First-principles data

RbAu in Cmcm / r2SCAN meta-GGA / r2SCAN starting-point direct band gap 0.34 eV
NaReP2 in P63/mmc / r2SCAN meta-GGA / r2SCAN starting-point direct band gap 1.20 eV
Cu₂BrCl in P4̄m2 / r2SCAN meta-GGA / r2SCAN starting-point direct band gap 0.97 eV
Li₂BaCdAs₂ in P3m1 / r2SCAN meta-GGA / r2SCAN starting-point direct band gap 0.75 eV
RbNaTe in P4/nmm / r2SCAN meta-GGA / r2SCAN starting-point direct band gap 2.85 eV
Na2LuInO4 in C2/m / r2SCAN meta-GGA / r2SCAN starting-point direct band gap 3.03 eV
Zn₃(BO₃)As in R3c / r2SCAN meta-GGA / r2SCAN starting-point direct band gap 2.02 eV
CuGa₂Te₃I in Cm / r2SCAN meta-GGA / r2SCAN starting-point direct band gap 0.74 eV
Zn2NF in P41212 / r2SCAN meta-GGA / r2SCAN starting-point direct band gap 1.61 eV
Sr₃SnTe₄ in Pm3̄m / r2SCAN meta-GGA / r2SCAN starting-point direct band gap 0.82 eV
CsCuIn₂S₄ in P4̄m2 / r2SCAN meta-GGA / r2SCAN starting-point direct band gap 0.69 eV
Ag₅(PO₄)Te in P4/nmm / r2SCAN meta-GGA / r2SCAN starting-point direct band gap 1.04 eV
chalcopyrite NaPN2 in I-42d / r2SCAN meta-GGA / r2SCAN starting-point direct band gap 5.44 eV
K2ZnSiSe4 in I-4 / r2SCAN meta-GGA / r2SCAN starting-point direct band gap 2.86 eV
Cu₃VTe₃S in R3m / r2SCAN meta-GGA / r2SCAN starting-point direct band gap 1.09 eV
Ca₄AsCl₅ in P3̄m1 / r2SCAN meta-GGA / r2SCAN starting-point direct band gap 2.50 eV